Calculated properties

* non-defect Si-O bond near the interface of a-SiO2 covered by a-La2O3, 2.7 Å into the amorphous SiO2 from interface 1, total charge 0, reaction: among the atoms of Si-O + HF, a step that breaks La-F, La-O, La-O, La-O, La-F, O-Si and O-H and forms La-O, La-O, La-O, La-O, La-H, O-H and Si-F: hybrid DFT (HSE06) (remark: one path at one site in one model; a more direct path may be much lower; may include a change elsewhere in the stack; the top is that of the reactants' approach, before the bond breaks; not checked against measurements) energy of the transition state with respect to the neutral site plus free HF -0.29 eV
* O vacancy near the SiO2/GaN interface, polar faces of GaN, 3.0 Å into the amorphous SiO2 from interface 1, the Ga face, (0001), of GaN against SiO2, total charge 0, reaction: among the atoms of Si-Si + HF, a step that breaks Ga-F, Si-Si and O-H and forms Ga-H, Si-F and Si-F: hybrid DFT (HSE06) (remark: one path at one site in one model; a more direct path may be much lower; more than one step, with one saddle converged; not checked against measurements) energy of the transition state with respect to the neutral site plus free HF 0.43 eV
* regular gallium–oxygen bond near the interface of amorphous SiO2 on β-Ga2O3(-201), 0.0 Å into the β-Ga2O3 from interface 1, total charge 0, reaction: Ga-O + HF → Ga-F + H-O: hybrid DFT (HSE06) (remark: one path at one site in one model; a route with other bond changes is lower; may include a change elsewhere in the stack; not checked against measurements) energy of the transition state with respect to the neutral site plus free HF 1.50 eV
* a regular Si-O bond near the interface of HfSiO4 on Si(001), 0.1 Å into the Si from interface 1, the upper (001) face of Si against HfSiO4, total charge 0, reaction: Si-O + HF → Si-F + H-O: RPBE (remark: one path at one site in one model; no saddle lies above both ends; not checked against measurements) energy of the transition state with respect to the neutral site plus free HF 1.87 eV
* near-interface V_O, SiO2 on Si-strained Si0.5Ge0.5(001), 0.9 Å into the Si0.5Ge0.5 from interface 1, total charge 0, reaction: Si-Si + HF → Si-F + H-Si: RPBE (remark: one path at one site in one model; not checked against measurements) energy of the transition state with respect to the neutral site plus free HF 1.26 eV, final-state energy relative to the isolated neutral site and gas-phase HF -0.78 eV